orthorhombic FeNiB2 in Amm2 by WC → magnetic moment 0.29 μB per atom
tetragonal CoCu in P4/mmm by revTPSS → magnetic moment 0.90 μB per atom
tetragonal CeCuSb2 in P4/nmm by PBEsol → magnetic moment 0.11 μB per atom
orthorhombic Fe2PtPd(110) surface in Pmmm, 8.7 Å thick layer by PBE → magnetic moment 1.70 μB per atom
Ni2Ga2S4BrCl3, sheet by r2SCAN → magnetic moment 0.03 μB per atom
MnFe, (101)-oriented slab, parent-cubic {111} orientation, thickness of about 8 Å, with replacement of the outermost manganese by platinum by PBE (remark: doubtful: the cells may be in different spin or electronic states, so their differences needn't come from the stated change) → magnetic moment 0.59 μB per atom
Fe3Co2Ni in P4/mmm, (110) surface, 4.1 Å film by PBE → magnetic moment 2.13 μB per atom
RhCo in P-6m2, (11-20) surface, 6.5 Å film by PBEsol → magnetic moment 1.30 μB per atom
CoNiCu in Imm2 by PBEsol → magnetic moment 0.75 μB per atom
orthorhombic V4Co2Ni2SiGe3 in Fmm2 by PBE → magnetic moment 0.15 μB per atom
rutile VO2 by PBE → magnetic moment 0.33 μB per atom
orthorhombic Hf4TiCrC2N4 in Amm2 by r2SCAN (remark: doubtful) → magnetic moment 0.22 μB per atom
tetragonal Ni2ZnO4 in I4_1/a by PBEsol → magnetic moment 0.29 μB per atom
rhombohedral CoF3(10-10) surface in R-3c, 7.4 Å thick layer by PBE+U (remark: not the ground state) → magnetic moment 1.00 μB per atom
cubic BaEu3O4 in Pm-3m by HSE06 → magnetic moment 2.62 μB per atom
RuMnO4 in Cmmm, (010) surface, 9.6 Å film by PBE (remark: doubtful: the cells may be in different spin or electronic states, so their differences needn't come from the stated change) → magnetic moment 0.54 μB per atom